Computed values

Q: What does DFT-r2SCAN give for BaCN₂ (No. 152)?
A: The conduction-band density-of-states effective mass is 1.6 m_e, the conduction band effective density of states N_c at 300 K is 5.1e+19 cm^-3, the energy separation between the two lowest conduction bands is 1.06 eV, the hole effective mass is 4.5 m_e, the density of states effective mass of holes is 8.5 m_e and the effective density of states in the valence band at 300 K is 6.2e+20 cm^-3.

Q: What does DFT-r2SCAN give for potassium indium osmium oxide (K₃In₃OsO₈) (No. 166)?
A: The energy above hull (E_hull) is 56 meV per atom, the atomization energy per atom is 4.36 eV atom⁻¹, the ρ is 5.72 g/cc and the heat of formation with spin-orbit effects included is -1.651 eV atom⁻¹.